Crystal & Space group & Case & Method & Energy relative to the unstrained cell [meV/atom] & Mean in-plane stress, positive in tension [GPa] \\
\hline
Li8HfO6 (lithium hafnium oxide) & R-3 & +1.2% biaxial strain in the (11-20) plane & DFT (PBEsol) & 1.466 & 2.377 \\
ordered CdTe0.5Se0.5 & P-4m2 & -4.5% biaxial strain in the (001) plane & bond-order (force field) & 21.46 & -2.645 \\